At the DLPNO-CCSD(T)/CBS//B3LYP-D4 plus ωB97M-V/SMD solvation level, Ge–Si bond cleavage in GeH3-SiH3 (a cluster model of SiGe) by NH2O⁻ in aqueous solution (1 M etchant, +3 explicit H2O, direct reaction, no adduct formed) (remark: this method missed its lab check; the change with temperature is unreliable; ωB97M-V's barriers for Ge and SiGe are far above those from measured etch rates) shows a common logarithm of the transition-state theory (TST) rate per bond per second in 1 molar etchant at 80 °C of -7.6.
According to ωB97M-V/C-PCM//B3LYP-D4, the aqueous cleavage of the Si-Si bond of SiH(OH)-SiH2 in the ring SiH(OH)(SiH2)5 (a cluster model of amorphous silicon) by HF2⁻ (3 further explicit waters, etchant at 1 mol/L, associative path) (remark: this method missed its lab check; the change with temperature is unreliable) has a common logarithm of the transition-state theory (TST) rate per bond per second in 1 molar etchant at 80 °C of 3.7.
According to r2SCAN-D4/SMD//B3LYP-D4, the aqueous cleavage of the Si-Cl bond of Si(OSiH3)3-Cl (a cluster model of SiO2 with leftover Cl) by F⁻ (3 extra explicit H2O, [etchant] = 1 M, associative pathway) (remark: this method missed its lab check; the change with temperature is unreliable) has a common logarithm of the transition-state theory (TST) rate per bond per second in 1 molar etchant at 80 °C of 5.7.
At the r2SCAN-D4/SMD//B3LYP-D4 level, the aqueous cleavage of the Ge-O bond of GeF3-OSi(OH)3 (a cluster model of a silicate of Ge) by HF with H3O⁺ (3 further explicit waters, etchant at 1 mol/L, its parts already together, associative path) (remark: this method missed its lab check; the change with temperature is unreliable) shows a log10 of the pseudo-first-order Eyring rate constant per bond in s⁻¹ at 80 °C and 1 mol/L preassociated etchant of 7.0.
At the LC-ωPBE-D3(BJ)/SMD//B3LYP-D4 level, the cleavage by aqueous HF of the P–O bond in the PSG cluster model PO(OH)2-OSi(OH)3 (3 extra explicit H2O, [etchant] = 1 M, associative pathway) (remark: this method missed its lab check; the change with temperature is unreliable) shows a common logarithm of the transition-state theory (TST) rate per bond per second in 1 molar etchant at 80 °C of -5.6.
According to PBE0-D3(BJ)/SMD//B3LYP-D4, the aqueous cleavage of the Si-Si bond of SiH(OH)2-SiH3 (a cluster model of silicon) by acid hydrolysis with H3O⁺ (3 further explicit waters, etchant at 1 mol/L, direct path with no adduct) (remark: this method missed its lab check; the change with temperature is unreliable; probably too high, as the hydronium must stay beside the bond) has a common logarithm of the transition-state theory (TST) rate per bond per second in 1 molar etchant at 80 °C of -9.4 and a common logarithm of the transition-state theory (TST) rate per bond per second in 1 molar etchant at 160 °C of -7.2.
At the LC-ωPBE-D3(BJ)/SMD//B3LYP-D4 level, the Ge(GeH3)(OH)2-GeH3 + HF reaction in water (Ge-Ge cleavage, Ge cluster model) (with 1 more explicit water and 1 M etchant, direct path bypassing any adduct) (remark: this method missed its lab check; the change with temperature is unreliable; ωB97M-V's barriers for Ge and SiGe are far above those from measured etch rates) shows a common logarithm of the transition-state theory (TST) rate per bond per second in 1 molar etchant at 80 °C of -17.7.
At the PBE0-D3(BJ)/SMD//B3LYP-D4 level, the aqueous cleavage of the Ga-N bond of Ga(OH)2(H2O)-NH2 (a cluster model of GaN) by acid hydrolysis with H3O⁺ (3 further explicit waters, etchant at 1 mol/L, hydrolysis) (remark: this method missed its lab check; the change with temperature is unreliable; the metal has fewer neighbors than in many solids, so may react far more easily than its film; the metal may hold too few waters; ωB97M-V's barriers on metals are below measured ones) shows a common logarithm of the transition-state theory (TST) rate per bond per second in 1 molar etchant at 80 °C of 4.4.